First-principles data

Compound  Symmetry  System  Functional  two-signed S(300 K) [μV/K]
Sc2TeS  R3m  -  Boltzmann transport in two models of scattering (r2SCAN's bands fitted to HSE06's, with spin-orbit coupling)  0.0
Ac2BiO2  Cmce  temperature: 300, bands: hse06, doping: 20  Boltzmann transport in two models of scattering (r2SCAN's bands fitted to HSE06's, with spin-orbit coupling)  -255